DFT results

Q: What does BEEF-vdW give for a neutral O interstitial defect in Au$_8$BaNi$_4$ (No. 139) (26-atom supercell, referenced to the pure elements) (remark: doubtful: it includes the strain energy of another functional's geometry)?
A: The energy of formation is 0.40 eV.

Task: estimate the HSE12s result for the (100) surface of Ti5In2Sb (I4/mmm) (8.3 Å film).
Answer: work function Φ 4.18 eV

Q: What does DFT-HSE06 give for the (11-20) surface of PtFeO2 (R-3m) (8.3 Å film)?
A: The magnetization M is 1.20 Bohr magnetons per atom.

Q: What does DFT-PBEsol give for TaNb3S8 (Immm)?
A: The mean density of states in a window of roughly ±0.4 eV centred on E$_F$ is 0.528 states/eV per atom and the ω$_{max}$(Γ) of the simulation cell is 440.9 cm⁻¹.